{"formula": "CuHgI3", "sg": "C2/m, No. 12", "xc": "r2SCAN+rVV10", "field gradient Vzz (Cu) [×10²¹ V/m²]": 8.71, "field gradient's asymmetry (Cu)": 0.00, "quadrupole coupling size (Cu) [MHz]": 46.3, "highest NQR line (Cu) [MHz]": 23.2}
{"formula": "InSe6Sn5", "sg": "C2/m, No. 12", "xc": "r2SCAN+rVV10", "colour CIELAB (L*)": 81, "colour CIELAB (a*)": 0.00, "colour CIELAB (b*)": -5, "colour CIELAB (C*)": 5}